Simulation summary

1T-PtSe2 (P-3m1, trigonal)
functional: DFT (LDA)
near-Fermi-level density of states (DOS, window half-width ≈ 0.4 eV): 0.257 states/eV per atom

ordered BaAg2Ga1.5Al0.5 (C222, orthorhombic), In-for-Ag substitution (site 1 of 3), sublattice concentration 1/12
functional: hybrid DFT (HSE06)
remark: doubtful: the cells may differ in a second way, such as a distortion that only some of them made, so their differences needn't come from the stated change
near-Fermi-level density of states (DOS, window half-width ≈ 0.4 eV): 0.452 states/eV per atom

Ba4GaO (Pmn2_1, orthorhombic), neutral Ba vacancy (13-fold site), cell size N_atoms = 24
functional: DFT (r2SCAN)
remark: doubtful: a label or description may not fit the structure that was computed
near-Fermi-level density of states (DOS, window half-width ≈ 0.4 eV): 0.912 states/eV per atom

Y6SbP2Se3 (P-1), Br substituting for P, 1 in 6
functional: mBEEF
near-Fermi-level density of states (DOS, window half-width ≈ 0.4 eV): 0.349 states/eV per atom

CrB-type NbB (Cmcm, orthorhombic), Ir-for-Nb substitution, sublattice concentration 1/14
functional: DFT (r2SCAN)
near-Fermi-level density of states (DOS, window half-width ≈ 0.4 eV): 0.313 states/eV per atom

Zr2Ti4NbN7 (R-3m, rhombohedral), Sn-for-Ti substitution (site 2 of 2), Sn doping level: 25%
functional: TM
near-Fermi-level density of states (DOS, window half-width ≈ 0.4 eV): 0.307 states/eV per atom

Y4CuIn (P21/m), Sc substituting for Y (12-fold site), 1 in 16
functional: DFT (r2SCAN)
near-Fermi-level density of states (DOS, window half-width ≈ 0.4 eV): 0.867 states/eV per atom

Co2AlSi2 (P-3m1, trigonal)
functional: r2SCAN+rVV10
near-Fermi-level density of states (DOS, window half-width ≈ 0.4 eV): 0.318 states/eV per atom

YCu6Ga6 (C2/m, monoclinic)
functional: hybrid DFT (HSE06)
near-Fermi-level density of states (DOS, window half-width ≈ 0.4 eV): 0.202 states/eV per atom

PtNi3CuAl3 (P4mm, tetragonal), Fe-for-Pt substitution, sublattice concentration 1/4
functional: r2SCAN+rVV10
near-Fermi-level density of states (DOS, window half-width ≈ 0.4 eV): 0.450 states/eV per atom
spin polarization near EF: -10.02 %
net spin magnetic moment per cell: 2.561 μB
maximum atom-resolved spin moment: 2.817 μB

Sr4CdInAg8Ga6 (I-42m, tetragonal)
functional: DFT-PBEsol
near-Fermi-level density of states (DOS, window half-width ≈ 0.4 eV): 0.516 states/eV per atom
mixing energy relative to Sr2InAg4Ga3 and Sr2CdAg4Ga3 in the P-4m2 structure: 1.721 meV/atom

AgInSeTe (R3m, rhombohedral), S-for-Te substitution, sublattice concentration 1/7
functional: r2SCAN+SOC
near-Fermi-level density of states (DOS, window half-width ≈ 0.4 eV): 0.222 states/eV per atom

PtAg3 (Pm-3m, cubic), Al-for-Ag substitution, sublattice concentration 1/24
functional: TM
near-Fermi-level density of states (DOS, window half-width ≈ 0.4 eV): 0.265 states/eV per atom

CaZnF5 (C2/c, monoclinic), Cd-for-Zn substitution, sublattice concentration 1/4
functional: AM05
near-Fermi-level density of states (DOS, window half-width ≈ 0.4 eV): 0.960 states/eV per atom

AgTlO2 (R-3m)
functional: SCAN
near-Fermi-level density of states (DOS, window half-width ≈ 0.4 eV): 0.248 states/eV per atom

PbNbF6 (Fm-3m), V substituting for Nb, 1 in 4
functional: hybrid DFT (HSE06)
near-Fermi-level density of states (DOS, window half-width ≈ 0.4 eV): 0.158 states/eV per atom
spin polarization near EF: 100 %
net spin magnetic moment per cell: 4 μB
maximum atom-resolved spin moment: 1.655 μB